PBEsol+DMFT predicts that a neutral Nb vacancy in NbMoO4 in I-4m2 (30-atom cell) has a long-time d-shell moment in the paramagnet (maximum over sites) of 0.476 μ_B and a max. d-shell μ_inst of 1.654 μ_B.

PBEsol predicts that a (110) slab of tetragonal Pb2Sn2S3Se in P4mm, No. 99 (slab thickness = 5.9 Å) has an EA of 3.08 eV.

r²SCAN+SOC predicts that a neutral Al antisite on the Ba site (AlBa) in tetragonal BaAu2GaAl in I-4m2, No. 119 (25 atoms/cell) has an average DOS within approximately ±0.4 eV of the Fermi level of 0.436 states/eV per atom.

LDA predicts that monoclinic Sr4SiGe3F4 in Pm, No. 6 (remark: doubtful: it includes the strain energy of another functional's geometry) has an E_mix (ref. SrGeF and SrSiF, both R-3m) of 1.637 meV/atom.

LDA gives monoclinic Ba3SrSn2O8 in Cm, No. 8 (remark: doubtful: it includes the strain energy of another functional's geometry) an E_mix (ref. Sr2SnO4 and Ba2SnO4, both Cmce) of 11.02 meV/atom.

HISS predicts that a (100) slab of monoclinic Sr2AlGeAs in P21/m, No. 11 (slab thickness = 14.6 Å) (remark: doubtful: it includes the strain energy of another functional's geometry) has a surface energy per unit area of 0.34 J m⁻².

PBEsol gives a neutral Al-site vacancy (VAl) (next to 8 Al and 4 Ti) in tetragonal TiMoAl4 in I-4m2, No. 119 (48 atoms/cell) (remark: doubtful: it relaxed to a cell whose proportions differ from the given one's by over 8%) an average DOS within approximately ±0.4 eV of the Fermi level of 0.636 states/eV per atom.

r2SCAN gives a neutral W vacancy (site 2 of 4) in VW7 in P4/mmm (32-atom cell) an average DOS within approximately ±0.4 eV of the Fermi level of 0.476 states/eV per atom.